DFT results

When GeSiF6 (Fmmm) is calculated with r2SCAN+rVV10, the energy of exfoliation is 6.4 meV/Å², the energy per atom required to isolate a layer from the bulk is 20 meV/atom, the exfoliation energy from a more stable stacking is 15.4 meV/Å² and the ionisation energy of the monolayer is 8.41 eV. We ran r2SCAN meta-GGA on the (112) face of tetragonal ordered Hf0.5Ti0.5O2 (I41/a) (top layer O, then 2 O, from the bulk band edges) and found that its E_vac − E_VBM is 7.2 eV.